DFT results

NaLaZr$_{2}$O$_{6}$ [Pmn2$_{1}$, #31] by MACE-MPA-0 (machine-learned potential) -> Debye temperature derived from elastic moduli 500.3 K